DFT results

At the r2SCAN level, FeRh$_{3}$ (space group P6$_{3}$/mmc) shows a magnetic moment per atom of 0.00 μB/atom.
At the r2SCAN level, ZrCoGe$_{2}$ (space group P4/nmm) shows a magnetic moment per atom of 0.00 μB/atom.
At the r2SCAN level, LiSr$_{3}$TcO$_{6}$ (space group R$\bar{3}$c) shows a magnetic moment per atom of 0.00 μB/atom.
At the r2SCAN+U level, Na$_{2}$NiCrF$_{7}$ (space group Imma) shows a magnetic moment per atom of 0.09 μB/atom.
According to r2SCAN+U, Ba$_{2}$Cu$_{2}$CoAmO$_{7}$ (space group Pmmm) has a magnetic moment per atom of 0.57 μB/atom.
According to r2SCAN, YCo$_{2}$GeN (space group Cmcm) has a magnetic moment per atom of 0.00 μB/atom.
At the r2SCAN level, Sc$_{2}$Cr$_{3}$Si$_{4}$ (space group P4$_{1}$2$_{1}$2) shows a magnetic moment per atom of 0.00 μB/atom.
At the r2SCAN level, Mg$_{2}$Al$_{3}$MoS$_{8}$ (space group R$\bar{3}$m) shows a magnetic moment per atom of 0.00 μB/atom.
According to r2SCAN+U, lithium iron orthosilicate (Li$_{2}$FeSiO$_{4}$) (space group Pnma) has a magnetic moment per atom of 0.00 μB/atom.
At the r2SCAN level, Ca$_{2}$YNpN$_{4}$ (space group P2/m) shows a magnetic moment per atom of 0.25 μB/atom.
At the r2SCAN+U+rVV10 level, KAgMnCl4 (space group P21/m) shows a magnetic moment per atom of 0.00 μB/atom.
At the r2SCAN level, Ti$_{5}$AgAl$_{4}$ (space group P4/mmm) shows a magnetic moment per atom of 0.00 μB/atom.